DFT results

r²SCAN+rVV10 predicts that cubic GeTe(110)/Ga7Te10(01-12) has a work of interfacial separation of 0.53 J/m^2, a minimum distance across the interface d_min of 2.54 angstrom and an interface dipole Δ of -0.38 eV.
r²SCAN predicts that WN on β-Ga2O3(100) has an interfacial energy σ of -1.65 J/m^2.
r²SCAN+rVV10 gives P21/m HfTe3(001) on Pmc21 AlInN2(100) [wurtzite (11-20)] a minimum distance across the interface d_min of 3.00 angstrom and an interface dipole Δ of 0.01 eV.
r²SCAN+rVV10 predicts that ZrS(001)/Pd7Se2(10-1) has a work of interfacial separation of 1.60 J/m^2, a minimum distance across the interface d_min of 2.25 angstrom and a contact potential difference V_CPD of -1.56 eV.
r²SCAN with HSE06 band edges gives crystalline Ti3Tl deposited on a-HfO2, with 2 O/nm² at the interface (remark: a learned potential made the glass; doubtful) a ΦBp of 4.34 eV.
r²SCAN+rVV10 predicts that Pd3S(001)/LiAlGe(110) (remark: this method failed a lab check: work of separation) has a work of interfacial separation of 2.34 J/m^2.
r²SCAN+rVV10 gives F-43m AlAs(110) on P-4m2 AlInAs2(112) [zincblende (110)] (remark: not checked against measurements) a valence band offset (film relative to the substrate) of -0.47 eV and a conduction band offset (film relative to the substrate) of 0.07 eV.
r²SCAN+rVV10 gives CuInS2(110)/AlAs(110) a work of separation (WoS) of 1.64 J/m^2, a closest atomic contact across the interface of 2.30 angstrom and an interface dipole Δ of -0.01 eV.
r²SCAN gives largely disordered LaW deposited on a-HfO2, with 4.5 O/nm² at the interface (remark: a learned potential made the glass; this method failed its lab check) an effective work function of 3.468 eV.
r²SCAN+rVV10 gives P63/m Nb3S4(10-10) on F-43m BeS(110) (remark: this method failed a lab check: work of separation) a work of interfacial separation of 1.21 J/m^2.
r²SCAN+rVV10 predicts that Zr3GeO8(001)/Ta(100) (remark: this method missed its lab check) has an out-of-plane static dielectric constant of the film of 15.7.
r²SCAN predicts that the YNi/3C-SiC(100) metal-semiconductor junction has an interfacial energy σ of 1.32 J/m^2.